First-principles data

Crystal	Symmetry	Functional	Remark	Highest optical phonon frequency at Γ [cm^-1]
divanadium nitride	Pnnm	HSEsol	without LO-TO splitting	703